First-principles data

r²SCAN run on N2 Sc4 Se3 (No. 12) finished: electron effective mass = 0.78 electron masses
HSE run on S1 Se2 Sr6 Te3 (No. 8) (remark: doubtful) finished: electron effective mass = 0.37 electron masses